{"compound": "wurtzite AlN in which Mg replaces 2.08% of the cations and O replaces 2.08% of the anions", "system": "σ = 0, Al47MgN47O SQS (one configuration), lowest path found for P reversal of 48 f.u., no constraint on the path", "method": "r2SCAN+rVV10", "remark": "not checked against measurements", "ferroelectric switching barrier [meV per formula unit]": 88.8}
{"compound": "molecular O2 interstitial defect in amorphous InGaO (In/Ga = 1/2)", "system": "next to a void, where at charge 0 it settles as triplet-state O2, both O atoms lacking metal bonds, Fermi level at the bottom of the conduction band, O2 gas as the reference state", "method": "HSE06 hybrid DFT", "remark": "a learned potential made the glass; not checked against measurements, and a related check on crystals missed; without dispersion; one site in one model; includes a lasting rearrangement of the glass", "charged-state formation energy (q = -2) [eV]": -0.58}
{"compound": "amorphous SiO2 with 4.1 OH per nm², carrying the product of O-H* + Mo(C6H6)2 → O-Mo(C6H6)(C6H6·H)*", "system": "reaction Mo(C6H6)(C6H6·H)* + H2 → Mo(C6H6·H)(H2)* + C6H6 (with further changes of bonds, with the co-reactant's H-H bond parted), cell footprint 1.45 nm²", "method": "optB88-vdW//r2SCAN+rVV10", "remark": "not checked against measurements; one patch of a glass that a learned potential made; other bonds change too; the precursor's own reaction is doubtful; the slab has a lower form", "overall reaction energy, separated reactants to separated products [eV]": 1.32}
{"compound": "bixbyite In2O3", "space_group": "Ia-3", "system": "S at the O position", "method": "HSE06 hybrid DFT", "remark": "a further charge may be stable", "maximum stable charge state, q_max [e]": 6, "minimum stable charge state [e]": 0.00}
{"compound": "amorphous-phase InGaZnO4", "system": "O atom (bonded to 1 In, 1 Ga and 1 Zn; 3.60 Å from the defect) at an O vacancy holding one H (charge +1; as H on metal; the missing O was bonded to 1 In, 1 Ga and 1 Zn; nearest metals Zn at 1.9 Å, Ga at 2.0 Å, In at 2.2 Å, Ga at 2.6 Å and Ga at 2.9 Å)", "method": "HSE06 on r2SCAN geometries", "remark": "such values missed their lab check; a learned potential made the glass", "NQCC C_Q for ¹⁷O [MHz]": 4.20}
{"compound": "atomic Mo adsorbed on Mo(111)", "method": "rev-vdW-DF2", "d_min(Mo_ads-Mo_surf) [Å]": 2.41}
{"compound": "RuAl", "space_group": "Pm-3m", "system": "Ru-Al divacancy", "method": "DFT (PBEsol)", "remark": "the same calculation in r2SCAN missed its lab check on diffusion in compounds; its lowest form is 2 × Ru vacancy plus Ru on Al's site; uses lower magnetic states in which it wasn't relaxed", "effective formation energy at 300 °C and exact stoichiometry [eV]": 3.82}
{"compound": "amorphous Al2O3 with 7.2 F per nm²", "system": "ligand transfer F* + Si(CH3)4 → CH3* + SiF(CH3)3, which hands CH3 to a top Al atom (originally bonded to 2 O and 2 F), 1.11 nm² cell", "method": "ωB97M-V//r2SCAN+rVV10", "remark": "not checked against measurements; one patch of a glass that a learned potential made; the product has a lower form; the surface is metastable, as it has a lower form", "overall reaction energy, separated reactants to separated products [eV]": 0.59, "product desorption energy [eV]": 0.73}
{"compound": "diamond cubic Si", "space_group": "Fd-3m", "system": "pair made of N at an interstitial site and a substitutional C atom, charge +1, Cs symmetry, local vibrational mode: the 3rd highest of 5, mainly a stretch of Si-C", "method": "r2SCAN meta-GGA", "harmonic frequency ω [1/cm]": 728, "harmonic mode frequency ω (64-site supercell, Brillouin zone sampled at one point) [1/cm]": 714, "harmonic vibrational frequency with the defect's ¹⁴N replaced by ¹⁵N [1/cm]": 727, "ω_harm (¹²C → ¹³C at the defect's C) [1/cm]": 707, "harmonic wavenumber for ²⁸Si → ³⁰Si substitution at a site 1.69 Å from the N atom of the defect [1/cm]": 724}
{"compound": "the aqueous cleavage of the Si-Si bond of SiH(SiH3)2-SiH3 (a cluster model of silicon) by HF2⁻ with NH4⁺", "system": "3 further explicit waters, etchant at 1 mol/L, its parts already together, associative path", "method": "r2SCAN-D4/SMD//B3LYP-D4", "remark": "this method missed its lab check; the change with temperature is unreliable", "log10 of the per-bond transition state theory rate in s⁻¹ at 80 °C with 1 M preformed etchant complex": -6.5}
{"compound": "atomic Al adsorbed on Al-terminated θ-CuAl2(001) precovered with 15.7 Al per nm²", "system": "1.46 nm² cell", "method": "rev-vdW-DF2", "remark": "this method missed its lab check on clean surfaces; the surface itself rearranges", "formation energy with respect to Al(s) [eV]": 0.18, "change in adsorbate binding energy from the clean surface (positive = weakened, negative = strengthened) [eV]": 0.12}
{"compound": "N monovacancy near the interface of h-BN-capped monolayer WSe2", "system": "1.9 Å into the h-BN from interface 1, total charge +1, reaction: the N vacancy + H2 → 2 H on its cations", "method": "HISS", "remark": "one path at one site in one model; an end point may not be fully relaxed; may include a change elsewhere in the stack; not checked against measurements", "E_TS − E_IS [eV]": 0.17, "reverse reaction barrier [eV]": 2.23, "energy change of the reaction (products minus reactants) [eV]": -2.06}
{"compound": "the reaction Ir(EtCp)(cod)(g) + 15/2 N2H4(g) → Ir(s) + 15 HCN(g) + 18 H2(g)", "system": "cod: 1,5-cyclooctadiene", "method": "ωB97M(2) with measured sublimation enthalpies", "remark": "the same calculation in ωB97M-V missed its lab check", "ΔH(298 K) of reaction [eV]": 12.94}
{"compound": "Nb", "space_group": "Im-3m", "system": "single vacancy, at the global minimum of its migration energy profile", "method": "r2SCAN meta-GGA", "remark": "the same calculation in PBEsol missed its lab check", "defect relaxation volume [Å^3]": -7.7}
{"compound": "amorphous HfO2 surface with an OH density of 6.7 nm⁻²", "system": "reaction O-H* + HfCp(NMe2)3 → O-Hf(C5H5)(NMe2)2* + HNMe2 (HfCp(NMe2)3 = (cyclopentadienyl)tris(dimethylamido)hafnium) at a full inhibitor layer of acetylacetone (enol) (bound by Hacac + OH* → C5H7O2* + H2O; 3.3 per nm²), surface cell area 1.19 nm², p = 10 Pa", "method": "transition-state theory on HSE06-D3(BJ)//r2SCAN+rVV10", "remark": "not checked against measurements; a higher saddle may lie on the way; a surface atom is drawn up, over an unknown barrier; an unconfirmed saddle; one patch of a glass that a learned potential made; with estimated vibrations", "log10(r_net / s⁻¹) per site at 150 °C, competing reactions neglected": -26.9, "log10(r_net / s⁻¹) per site at 250 °C, competing reactions neglected": -23.1, "log10(r_net / s⁻¹) per site at 350 °C, competing reactions neglected": -20.6}
{"compound": "ion-pair production in the gas phase (e + NbF4(NCO) → NbF3(NCO)⁺ + F⁻ + e)", "method": "B2GP-PLYP-D3(BJ)//ωB97X-D3(BJ)", "remark": "not checked against measurements", "0 K thermochemical threshold energy [eV]": 9.50}
{"compound": "Ta(NtBu)(NEt2)3 adsorbed on bare cubic TaN(100), distorted", "system": "0.43 intact molecules per nm²", "method": "r2SCAN+rVV10", "remark": "the thin slab distorts; the surface is metastable, as it has a lower form", "substrate deformation energy E_def,sub [eV]": 1.33, "E_def(adsorbate) [eV]": 5.37, "adsorbate-surface interaction energy relative to the deformed fragments [eV]": -10.57, "nonlocal correlation contribution to the adsorption energy (dispersion) [eV]": -1.87}
{"compound": "Cu(111) + 27.3 F/nm² (adsorbed on the bare surface)", "system": "reaction HF(g) → F(surface) + 1/2 H2(g), simulation cell with a 0.66 nm² cross-section parallel to the surface", "method": "rev-vdW-DF2//r2SCAN+rVV10", "remark": "r2SCAN+rVV10 missed its lab check; a rebuilt layer, which a real surface needn't reach; its electronic state is in doubt", "mean reaction energy between zero coverage and this coverage [eV]": 0.25}
{"compound": "O-precovered Ru(0001) (0.25 ML, hcp hollows, 2×2 overlayer)", "system": "reaction AlMe3 → AlMe2* + Me* (dissociative adsorption), cell cross-section 1.01 nm² parallel to the surface", "method": "rev-vdW-DF2//r2SCAN+rVV10", "remark": "not checked against measurements", "energy of the product relative to the separated reactants [eV]": -1.98}
{"compound": "reaction InBr3(C2H4)⁺(g) → InBr3(g) + C2H4⁺(g)", "method": "ωB97M-V//ωB97X-D3(BJ)", "remark": "not checked against measurements", "fragmentation energy at 0 K [eV]": 1.20}
{"compound": "4H-SiC", "system": "pair made of a Si monovacancy and O at the C position, 4H polytype, charge 0, spin 1, on the hexagonal site of C and the quasi-cubic site of Si, about Cs symmetry, nucleus: Si with 4 C at 1.82 to 1.92 Å, 3.67 Å from the atom with the most spin", "method": "HSE06 hybrid DFT", "remark": "the isotropic part lacks core polarization", "²⁹Si isotropic hf coupling (A_xx + A_yy + A_zz)/3 [MHz]": 10.6, "anisotropic ²⁹Si hyperfine constant b (A∥ = a + 2b) [MHz]": 0.07}
{"compound": "aqueous half-reaction [MoO2Cl(OH)(H2O)2] + H⁺ + e⁻ ⇌ [MoOCl(OH)2(H2O)2]", "method": "r2SCAN-D4/SMD//B3LYP-D4 with 12 explicit outer waters", "remark": "the method's mean absolute error on like measurements is 0.30 V", "standard reduction potential E° versus the standard hydrogen electrode [V]": -0.13}
{"compound": "amorphous mixed oxide of indium, gallium and zinc in the atomic proportions 1:1:2", "system": "O atom (bonded to 1 Ga and 2 Zn; 3.81 Å from the defect) at interstitial H (charge +1; as a hydroxyl; nearest metals Ga at 2.4 Å, Zn at 2.6 Å, Zn at 2.8 Å, Ga at 2.8 Å and In at 3.0 Å)", "method": "LAK on r2SCAN geometries", "remark": "such values missed their lab check; a learned potential made the glass", "NQCC C_Q for ¹⁷O [MHz]": 5.83}
{"compound": "LuSi", "space_group": "Cmcm", "method": "r2SCAN with spin–orbit coupling", "remark": "not checked against measurements", "ħ²ω_p² (Drude, E ∥ a) [eV²]": 5.98, "bb component of the squared intraband plasma frequency, (ħω_p,bb)² [eV²]": 9.71, "square of the intraband plasma energy along the c axis [eV²]": 38.4}